DFT results

With PBEsol + a Boltzmann size-effect model, we obtain for β-LiPb [Pm-3m] ((110) top surface, current along [001], single crystal with fully diffuse surfaces) (remark: not checked against measurements; its bulk resistivity comes from a calculation that missed its lab check; the phonons aren't converged; the lattice has imaginary phonons at 295 K in one or more functionals) a ρ_film (5 nm, 295 K) of 16.5 micro-ohm cm, a ρ_film (10 nm, 295 K) of 14.6 micro-ohm cm and a ρ_film (20 nm, 295 K) of 13.6 micro-ohm cm.

With r2SCAN + a Boltzmann size-effect model, we obtain for Ni5Al3 [Cmmm, #65] (averaged over orientations, single crystal with fully diffuse surfaces, with the a axis shorter than b) (remark: not checked against measurements; its bulk resistivity comes from a calculation that missed its lab check) a ρ_film (5 nm, 295 K) of 26.5 micro-ohm cm, a ρ_film (10 nm, 295 K) of 20.1 micro-ohm cm, a ρ_film (20 nm, 295 K) of 16.7 micro-ohm cm and a ρ_film (50 nm, 295 K) of 14.6 micro-ohm cm.

Calculations on SrCu2Ga [R-3m, #166] (averaged over orientations, single crystal with fully diffuse surfaces) with r2SCAN + spin-orbit coupling + a Boltzmann size-effect model (remark: not checked against measurements; its bulk resistivity comes from a calculation that missed its lab check) yield a ρ_film (5 nm, 295 K) of 62.2 micro-ohm cm, a ρ_film (10 nm, 295 K) of 48.2 micro-ohm cm, a ρ_film (20 nm, 295 K) of 40.8 micro-ohm cm and a ρ_film (50 nm, 295 K) of 36.4 micro-ohm cm.

With r2SCAN + a Boltzmann size-effect model, we obtain for copper disulfide [Pnnm, #58] ((010) top surface, current in that plane and perpendicular to [001], single crystal with fully diffuse surfaces) (remark: not checked against measurements; its bulk resistivity comes from a calculation that missed its lab check) a ρ_film (5 nm, 295 K) of 23.2 micro-ohm cm, a ρ_film (10 nm, 295 K) of 20.2 micro-ohm cm and a ρ_film (20 nm, 295 K) of 18.6 micro-ohm cm.

Calculations on MnP-type rhodium silicide ((100) top surface, current in that plane and perpendicular to [010], single crystal with fully diffuse surfaces) with r2SCAN + a Boltzmann size-effect model (remark: not checked against measurements; its bulk resistivity comes from a calculation that missed its lab check) yield a ρ_film (5 nm, 295 K) of 83.1 micro-ohm cm, a ρ_film (10 nm, 295 K) of 75.5 micro-ohm cm and a ρ_film (20 nm, 295 K) of 71.7 micro-ohm cm.

With RPBE + a Boltzmann size-effect model, we obtain for L10 CuAu [P4/mmm] ((111) top surface, current along [1-10], single crystal with fully diffuse surfaces) (remark: not checked against measurements; its bulk resistivity comes from a calculation that missed its lab check; the lattice has imaginary phonons at 295 K in one or more functionals) a ρ_film (5 nm, 295 K) of 10.8 micro-ohm cm, a ρ_film (10 nm, 295 K) of 7.17 micro-ohm cm and a ρ_film (20 nm, 295 K) of 5.21 micro-ohm cm.

With r2SCAN + a Boltzmann size-effect model, we obtain for Al6Re [Cmcm, #63] ((101) top surface, current in that plane and perpendicular to [010], single crystal with fully diffuse surfaces) (remark: not checked against measurements; its bulk resistivity comes from a calculation that missed its lab check) a ρ_film (5 nm, 295 K) of 88.0 micro-ohm cm, a ρ_film (10 nm, 295 K) of 73.6 micro-ohm cm and a ρ_film (20 nm, 295 K) of 66.3 micro-ohm cm.

Calculations on L12 HfRh3 (averaged over orientations, single crystal with fully diffuse surfaces) with r2SCAN + spin-orbit coupling + a Boltzmann size-effect model (remark: not checked against measurements; its bulk resistivity comes from a calculation that missed its lab check) yield a ρ_film (5 nm, 295 K) of 19.5 micro-ohm cm, a ρ_film (10 nm, 295 K) of 15.7 micro-ohm cm, a ρ_film (20 nm, 295 K) of 13.6 micro-ohm cm and a ρ_film (50 nm, 295 K) of 12.4 micro-ohm cm.